{"compound": "ordered Hf₀.₅Ti₀.₅Se₂", "space_group": "P2/m", "system": "electron transport", "method": "HSE06 + SOC", "S (900 K, doping 1e+18 cm⁻³) [μV/K]": 61, "S (900 K, doping 1e+19 cm⁻³) [μV/K]": -1, "S (900 K, doping 1e+20 cm⁻³) [μV/K]": -282, "S (900 K, doping 1e+21 cm⁻³) [μV/K]": -167}
{"compound": "pseudobrookite-type Sc₂TiO₅", "system": "electron transport", "method": "r2SCAN + SOC", "S (900 K, doping 1e+18 cm⁻³) [μV/K]": -851, "S (900 K, doping 1e+19 cm⁻³) [μV/K]": -652, "S (900 K, doping 1e+20 cm⁻³) [μV/K]": -454, "S (900 K, doping 1e+21 cm⁻³) [μV/K]": -255}
{"compound": "LaAgOS", "space_group": "P4/nmm", "system": "electrons", "method": "r2SCAN + SOC", "S (900 K, doping 1e+18 cm⁻³) [μV/K]": -524, "S (900 K, doping 1e+19 cm⁻³) [μV/K]": -328, "S (900 K, doping 1e+20 cm⁻³) [μV/K]": -151, "S (900 K, doping 1e+21 cm⁻³) [μV/K]": -36}
{"compound": "ordered Cd₀.₅Zn₀.₅Se", "space_group": "P3m1", "system": "positive charge carriers (holes)", "method": "HSE06 + SOC", "S (900 K, doping 1e+18 cm⁻³) [μV/K]": 646, "S (900 K, doping 1e+19 cm⁻³) [μV/K]": 449, "S (900 K, doping 1e+20 cm⁻³) [μV/K]": 264, "S (900 K, doping 1e+21 cm⁻³) [μV/K]": 116}
{"compound": "Mg₂CdZn₂S₅", "space_group": "I-4m2", "system": "positive charge carriers (holes)", "method": "r2SCAN + SOC", "S (900 K, doping 1e+18 cm⁻³) [μV/K]": 782, "S (900 K, doping 1e+19 cm⁻³) [μV/K]": 584, "S (900 K, doping 1e+20 cm⁻³) [μV/K]": 386, "S (900 K, doping 1e+21 cm⁻³) [μV/K]": 198}
{"compound": "MgMoO₄", "space_group": "C2/c", "system": "electron transport", "method": "HSE06 + SOC", "S (900 K, doping 1e+18 cm⁻³) [μV/K]": -745, "S (900 K, doping 1e+19 cm⁻³) [μV/K]": -547, "S (900 K, doping 1e+20 cm⁻³) [μV/K]": -349, "S (900 K, doping 1e+21 cm⁻³) [μV/K]": -160}
{"compound": "CsCu₂Br₃", "space_group": "Cmcm", "system": "positive charge carriers (holes)", "method": "HSE06 + SOC", "S (900 K, doping 1e+18 cm⁻³) [μV/K]": 715, "S (900 K, doping 1e+19 cm⁻³) [μV/K]": 516, "S (900 K, doping 1e+20 cm⁻³) [μV/K]": 320, "S (900 K, doping 1e+21 cm⁻³) [μV/K]": 132}
{"compound": "Ba₄Te₂SeS", "space_group": "P2/m", "system": "electron transport", "method": "r2SCAN + SOC", "S (900 K, doping 1e+18 cm⁻³) [μV/K]": -641, "S (900 K, doping 1e+19 cm⁻³) [μV/K]": -443, "S (900 K, doping 1e+20 cm⁻³) [μV/K]": -250, "S (900 K, doping 1e+21 cm⁻³) [μV/K]": -91}
{"compound": "Al₂GeO₄", "space_group": "Ama2", "system": "electron transport", "method": "r2SCAN + SOC", "S (900 K, doping 1e+18 cm⁻³) [μV/K]": -724, "S (900 K, doping 1e+19 cm⁻³) [μV/K]": -526, "S (900 K, doping 1e+20 cm⁻³) [μV/K]": -331, "S (900 K, doping 1e+21 cm⁻³) [μV/K]": -150}
{"compound": "ZnSnSbAs", "space_group": "R3m", "system": "electrons", "method": "HSE06 + SOC", "S (900 K, doping 1e+18 cm⁻³) [μV/K]": -109, "S (900 K, doping 1e+19 cm⁻³) [μV/K]": -217, "S (900 K, doping 1e+20 cm⁻³) [μV/K]": -168}
{"compound": "Ba(C₂H₂O₄)(C₂O₄)·2H₂O", "space_group": "C2/c", "system": "positive charge carriers (holes)", "method": "r2SCAN + SOC", "remark": "The holes are so heavy that they may hop rather than move in bands, which the calculation assumes", "S (900 K, doping 1e+18 cm⁻³) [μV/K]": 812, "S (900 K, doping 1e+19 cm⁻³) [μV/K]": 614, "S (900 K, doping 1e+20 cm⁻³) [μV/K]": 415, "S (900 K, doping 1e+21 cm⁻³) [μV/K]": 212}
{"compound": "Nb2Se9", "space_group": "P-1", "system": "holes", "method": "HSE06 + SOC", "S (900 K, doping 1e+18 cm⁻³) [μV/K]": 729, "S (900 K, doping 1e+19 cm⁻³) [μV/K]": 559, "S (900 K, doping 1e+20 cm⁻³) [μV/K]": 361, "S (900 K, doping 1e+21 cm⁻³) [μV/K]": 163}
{"compound": "L21 Ru₂TiSn", "system": "electron transport", "method": "r2SCAN + SOC", "remark": "The undoped crystal's own electrons and holes change the coefficient by 10 μV/K or more up to 10¹⁹ per cm³ at 300 K, up to 10²⁰ at 600 K and up to 10²¹ at 900 K, and the second set's often at heavier doping and lower temperature too. Those values, of which some even have their sign reversed, hang on the gap, and on giving electrons and holes the same relaxation time. HSE06 gives these bands a gap of 0.66 eV", "S (900 K, doping 1e+18 cm⁻³) [μV/K]": 73, "S (900 K, doping 1e+19 cm⁻³) [μV/K]": 68, "S (900 K, doping 1e+20 cm⁻³) [μV/K]": 5, "S (900 K, doping 1e+21 cm⁻³) [μV/K]": -209}
{"compound": "Li₃RhH₄", "space_group": "Cmcm", "system": "electron transport", "method": "r2SCAN + SOC", "remark": "The undoped crystal's own electrons and holes change the coefficient by 10 μV/K or more up to 10¹⁹ per cm³ at 600 K and up to 10¹⁹ at 900 K, and the second set's often at heavier doping and lower temperature too. Those values hang on the gap, and on giving electrons and holes the same relaxation time. r2SCAN usually makes a gap too narrow. HSE06 gives these bands a gap of 1.00 eV", "S (900 K, doping 1e+18 cm⁻³) [μV/K]": -58, "S (900 K, doping 1e+19 cm⁻³) [μV/K]": -179, "S (900 K, doping 1e+20 cm⁻³) [μV/K]": -251, "S (900 K, doping 1e+21 cm⁻³) [μV/K]": -109}
{"compound": "BaAg₂SnSeS₃", "space_group": "P1", "system": "electron transport", "method": "HSE06 + SOC", "S (900 K, doping 1e+18 cm⁻³) [μV/K]": -489, "S (900 K, doping 1e+19 cm⁻³) [μV/K]": -295, "S (900 K, doping 1e+20 cm⁻³) [μV/K]": -128}
{"compound": "Cu₂AlBSe₄", "space_group": "I-4", "system": "electron transport", "method": "r2SCAN + SOC", "S (900 K, doping 1e+18 cm⁻³) [μV/K]": -634, "S (900 K, doping 1e+19 cm⁻³) [μV/K]": -441, "S (900 K, doping 1e+20 cm⁻³) [μV/K]": -274, "S (900 K, doping 1e+21 cm⁻³) [μV/K]": -140}
{"compound": "BiTa₇O₁₉", "space_group": "P-6c2", "system": "electron transport", "method": "r2SCAN + SOC", "remark": "The electrons are so heavy that they may hop rather than move in bands, which the calculation assumes", "S (900 K, doping 1e+18 cm⁻³) [μV/K]": -759, "S (900 K, doping 1e+19 cm⁻³) [μV/K]": -561, "S (900 K, doping 1e+20 cm⁻³) [μV/K]": -364, "S (900 K, doping 1e+21 cm⁻³) [μV/K]": -177}
{"compound": "CsBe₂(BO₃)F₂", "space_group": "R32", "system": "electron transport", "method": "HSE06 + SOC", "S (900 K, doping 1e+18 cm⁻³) [μV/K]": -549, "S (900 K, doping 1e+19 cm⁻³) [μV/K]": -352, "S (900 K, doping 1e+20 cm⁻³) [μV/K]": -168}
{"compound": "Ba₂SnSbAs", "space_group": "P2₁/m", "system": "positive charge carriers (holes)", "method": "HSE06 + SOC", "S (900 K, doping 1e+18 cm⁻³) [μV/K]": -141, "S (900 K, doping 1e+19 cm⁻³) [μV/K]": -10, "S (900 K, doping 1e+20 cm⁻³) [μV/K]": 196, "S (900 K, doping 1e+21 cm⁻³) [μV/K]": 48}
{"compound": "LiBaP", "space_group": "P6₃/mmc", "system": "electron transport", "method": "r2SCAN + SOC", "S (900 K, doping 1e+18 cm⁻³) [μV/K]": -693, "S (900 K, doping 1e+19 cm⁻³) [μV/K]": -497, "S (900 K, doping 1e+20 cm⁻³) [μV/K]": -302, "S (900 K, doping 1e+21 cm⁻³) [μV/K]": -135}
{"compound": "GaBF4", "space_group": "Pnma", "system": "electrons", "method": "r2SCAN + SOC", "S (900 K, doping 1e+18 cm⁻³) [μV/K]": -693, "S (900 K, doping 1e+19 cm⁻³) [μV/K]": -495, "S (900 K, doping 1e+20 cm⁻³) [μV/K]": -300, "S (900 K, doping 1e+21 cm⁻³) [μV/K]": -129}
{"compound": "Bi₂CuScS₅", "space_group": "Cmc2₁", "system": "electron transport", "method": "r2SCAN + SOC", "remark": "The undoped crystal's own electrons and holes change the coefficient by 10 μV/K or more up to 10¹⁹ per cm³ at 900 K, and the second set's often at heavier doping and lower temperature too. Those values hang on the gap, and on giving electrons and holes the same relaxation time. r2SCAN usually makes a gap too narrow. HSE06 gives these bands a gap of 1.32 eV", "S (900 K, doping 1e+18 cm⁻³) [μV/K]": -240, "S (900 K, doping 1e+19 cm⁻³) [μV/K]": -438, "S (900 K, doping 1e+20 cm⁻³) [μV/K]": -283, "S (900 K, doping 1e+21 cm⁻³) [μV/K]": -103}
{"compound": "orthorhombic GeS₂", "system": "positive charge carriers (holes)", "method": "r2SCAN + SOC", "remark": "The holes are so heavy that they may hop rather than move in bands, which the calculation assumes", "S (900 K, doping 1e+18 cm⁻³) [μV/K]": 844, "S (900 K, doping 1e+19 cm⁻³) [μV/K]": 645, "S (900 K, doping 1e+20 cm⁻³) [μV/K]": 447, "S (900 K, doping 1e+21 cm⁻³) [μV/K]": 248}
{"compound": "C₆H₁₆N₂O₁₀Te₂V₂", "space_group": "P-1", "system": "positive charge carriers (holes)", "method": "r2SCAN + SOC", "S (900 K, doping 1e+18 cm⁻³) [μV/K]": 728, "S (900 K, doping 1e+19 cm⁻³) [μV/K]": 530, "S (900 K, doping 1e+20 cm⁻³) [μV/K]": 331, "S (900 K, doping 1e+21 cm⁻³) [μV/K]": 132}
{"compound": "SrAu₂P₄", "space_group": "Fddd", "system": "electron transport", "method": "HSE06 + SOC", "S (900 K, doping 1e+18 cm⁻³) [μV/K]": 61, "S (900 K, doping 1e+19 cm⁻³) [μV/K]": -116, "S (900 K, doping 1e+20 cm⁻³) [μV/K]": -267, "S (900 K, doping 1e+21 cm⁻³) [μV/K]": -104}
{"compound": "CaSn₂O₃", "space_group": "Pnma", "system": "electron transport", "method": "HSE06 + SOC", "S (900 K, doping 1e+18 cm⁻³) [μV/K]": -562, "S (900 K, doping 1e+19 cm⁻³) [μV/K]": -365, "S (900 K, doping 1e+20 cm⁻³) [μV/K]": -177, "S (900 K, doping 1e+21 cm⁻³) [μV/K]": -60}
{"compound": "AgAlSe₂", "space_group": "P4₂/m", "system": "electron transport", "method": "HSE06 + SOC", "S (900 K, doping 1e+18 cm⁻³) [μV/K]": -587, "S (900 K, doping 1e+19 cm⁻³) [μV/K]": -390, "S (900 K, doping 1e+20 cm⁻³) [μV/K]": -208, "S (900 K, doping 1e+21 cm⁻³) [μV/K]": -119}
{"compound": "ZnSeO3·H2O", "space_group": "P21/c", "system": "holes", "method": "r2SCAN + SOC", "S (900 K, doping 1e+18 cm⁻³) [μV/K]": 826, "S (900 K, doping 1e+19 cm⁻³) [μV/K]": 628, "S (900 K, doping 1e+20 cm⁻³) [μV/K]": 429, "S (900 K, doping 1e+21 cm⁻³) [μV/K]": 232}
{"compound": "WC-type TaN", "system": "positive charge carriers (holes)", "method": "HSE06 + SOC", "S (900 K, doping 1e+18 cm⁻³) [μV/K]": 52, "S (900 K, doping 1e+19 cm⁻³) [μV/K]": 61, "S (900 K, doping 1e+20 cm⁻³) [μV/K]": 94}
{"compound": "KHSeO₃", "space_group": "P-1", "system": "positive charge carriers (holes)", "method": "HSE06 + SOC", "S (900 K, doping 1e+18 cm⁻³) [μV/K]": 788, "S (900 K, doping 1e+19 cm⁻³) [μV/K]": 589, "S (900 K, doping 1e+20 cm⁻³) [μV/K]": 390, "S (900 K, doping 1e+21 cm⁻³) [μV/K]": 189}
{"compound": "AuGeP", "space_group": "C2", "system": "holes", "method": "HSE06 + SOC", "S (900 K, doping 1e+18 cm⁻³) [μV/K]": 192, "S (900 K, doping 1e+19 cm⁻³) [μV/K]": 426, "S (900 K, doping 1e+20 cm⁻³) [μV/K]": 268, "S (900 K, doping 1e+21 cm⁻³) [μV/K]": 116}
{"compound": "ordered Sr₀.₅Ca₀.₅O", "space_group": "R-3m", "system": "positive charge carriers (holes)", "method": "HSE06 + SOC", "S (900 K, doping 1e+18 cm⁻³) [μV/K]": 850, "S (900 K, doping 1e+19 cm⁻³) [μV/K]": 652, "S (900 K, doping 1e+20 cm⁻³) [μV/K]": 455, "S (900 K, doping 1e+21 cm⁻³) [μV/K]": 265}